Calculated properties

Formula, Space group, Method, Remark, Formation enthalpy [eV per atom]
Cd5S3SeTe, "R3m, rhombohedral", r2SCAN+rVV10, doubtful: it includes the strain energy of another functional's geometry, -0.72
CdMgSeS, "I41md, tetragonal", DFT (r2SCAN), -, -1.11
Al4Pt2RhMo, "P4mm, tetragonal", PET-OMat-S (machine-learned potential), -, -0.73
HfSe, "P-6m2, hexagonal", SCAN, doubtful: it includes the strain energy of another functional's geometry, -1.27
Al4GaP4As, Imm2, hybrid DFT (HSE06), doubtful: it includes the strain energy of another functional's geometry, -0.67
YHCl2, "P63/mmc, hexagonal", DFT-LDA, -, -2.04
GaCa4Sb, "P4/mmm, tetragonal", DFT (r2SCAN), -, -0.72
Pt3TeSSe4, "Cm, monoclinic", DFT (r2SCAN), doubtful: it includes the strain energy of another functional's geometry, -0.43
PtK2H4, "I4/mmm, tetragonal", PET-MAD-S 1.6 (machine-learned potential), -, -0.47
ScTiCu4GeAl, P4/mmm, hybrid DFT (HSE06), doubtful: it includes the strain energy of another functional's geometry, -0.32
Ga3SbNAs3, "Amm2, orthorhombic", r2SCAN+SOC, doubtful: it includes the strain energy of another functional's geometry, 0.04
Mn3Mg2O8, "P63mc, hexagonal", DFT (r2SCAN), -, -2.35